vdW-DF-C09 predicts that CsKPdSi<sub>2</sub> (P-6m2, hexagonal) has an electron effective mass m* of 0.36 m0. SCAN predicts that Sc5GaN6 (C2/m) (+3% biaxial strain in the (001) plane, other dimensions held) (remark: doubtful) has an electron effective mass m* of 0.34 m0. WC predicts that KBa<sub>2</sub>O<sub>6</sub>I (R-3, rhombohedral) has an average volume per atom of 16 Å³ per atom. PET-OMat-S (machine-learned potential) gives WMo<sub>6</sub> (C2/m, monoclinic) ((001) in-plane biaxial strain of +0.8%) a strain-induced change in total energy of 2.499 meV per atom and a half-trace of the in-plane stress tensor (compression negative) of 3.130 GPa. LDA predicts that Zn<sub>5</sub>OTe<sub>4</sub> (I-4, tetragonal) has an average volume per atom of 23 Å³ per atom. LDA gives AuMn3N (P-4m2) (+3% isotropic strain within the (110) plane) a density of states N(E) averaged over approximately E<sub>F</sub> ± 0.4 eV of 0.950 states/eV per atom and a largest atomic spin magnetic moment of 3.171 Bohr magnetons. r2SCAN predicts that CaLu<sub>3</sub>Se<sub>4</sub> (Cmmm, orthorhombic) (in the CaLa<sub>3</sub>Se<sub>4</sub> lattice) has a density of states N(E) averaged over approximately E<sub>F</sub> ± 0.2 eV of 0.563 states/eV per atom, a G<sub>Hill</sub> of 14.84 GPa, a Hill-averaged Young's modulus of 36.78 GPa, a Poisson's ratio (Hill) of 0.239, a polycrystalline longitudinal sound velocity of 2.571 km s⁻¹ and a transverse wave speed c<sub>T</sub> in a polycrystalline solid of 1.505 km s⁻¹. SOGGA gives CrZrN<sub>2</sub> (C2/m, monoclinic) (up-up-down spin configuration) a magnetization M of 0.2 μB/atom. PBEsol+SOC gives U<sub>2</sub>N<sub>2</sub>Te (I4/mmm, tetragonal) (+5.4% shear deformation between [100] and [001]) a density of states N(E) averaged over approximately E<sub>F</sub> ± 0.2 eV of 1.557 states/eV per atom, a largest atomic spin magnetic moment of 1.562 Bohr magnetons and a magnitude of the largest atomic orbital magnetic moment of 1.739 Bohr magnetons. PET-OMAD-S (machine-learned potential) predicts that LaPdSn<sub>2</sub> (Pnma, orthorhombic) has an average volume per atom of 24 Å³ per atom. PBEsol gives Cs2AgBiBr6 (Fm-3m) (at 3 GPa) a static dielectric constant ε<sub>0</sub> of 12. HSE06 predicts that Li<sub>9</sub>Mg<sub>2</sub>CdO<sub>3</sub> (P-3m1, trigonal) (remark: doubtful: it includes the strain energy of another functional's geometry) has an E<sub>form</sub> of -0.8 eV per atom. HSE06+D3 predicts that C<sub>4</sub>H<sub>10</sub>N<sub>4</sub>O<sub>2</sub> (P2<sub>1</sub>/c, monoclinic) (+5.4% shear deformation between [010] and [001]) has an average nearest-neighbour interatomic distance of 1.085 Å, a shortest H–neighbor distance in the first coordination shell of 0.991 Å and a d<sub>max</sub> from H to its first coordination shell of 1.094 Å. LDA gives RbAuF4 (P4/mmm) (at 5 GPa) a calculated energy band gap of 0.0 eV. r2SCAN gives CsFeF6 (R-3m) a magnetization M of 0.4 μB/atom. HSE06 predicts that CeNF (R-3m, rhombohedral) (+1.8% shear deformation between [1-100] and [0001]) has an average nearest-neighbour interatomic distance of 2.315 Å, a shortest F–neighbor distance in the first coordination shell of 2.507 Å and a d<sub>max</sub> from F to its first coordination shell of 2.839 Å. SG4 gives Al<sub>3</sub>In<sub>3</sub>Sb<sub>4</sub>As<sub>2</sub> (P3m1, trigonal) a calculated energy band gap of 0.0 eV. PET-OMat-S (machine-learned potential) predicts that NbNiCo<sub>2</sub> (P4/mmm, tetragonal) has a G<sub>Hill</sub> of 109.2 GPa, a Hill-averaged Young's modulus of 278.1 GPa, an elastic stiffness c11 of 309.1 GPa, an elastic stiffness c12 of 143.3 GPa, an elastic stiffness c13 of 157.2 GPa and an elastic stiffness c33 of 304.7 GPa. TM predicts that Cr<sub>2</sub>OSBr<sub>2</sub> (Pmmn, orthorhombic) (at a pressure of 1.5 GPa) has a largest atomic spin magnetic moment of 2.974 Bohr magnetons. revTPSS predicts that SrPtH<sub>4</sub> (Immm, orthorhombic) (+1.12% shear deformation between [001] and [100]) has an electron effective mass m* of 0.28 m0. PBEsol gives SrLiP (P63/mmc) an E<sub>form</sub> of -1.0 eV per atom. HSE06 gives AgBGe<sub>4</sub>N<sub>4</sub> (P-43m, cubic) (remark: without LO-TO splitting) a top zone-centre optical mode of 1093 cm⁻¹. SevenNet-0 (machine-learned potential) gives MnFe<sub>5</sub>Pd<sub>2</sub> (Pmmm, orthorhombic) (remark: doubtful: it relaxed to a cell whose proportions differ from the given one's by over 8%) a lowest Γ-point phonon frequency excluding acoustic modes (imaginary reported as negative) of -125.7 cm⁻¹. PET-OMat-S (machine-learned potential) predicts that Zr<sub>3</sub>Si<sub>5</sub>C<sub>8</sub> (P3m1, trigonal) has an E<sub>form</sub> of 0.0 eV per atom.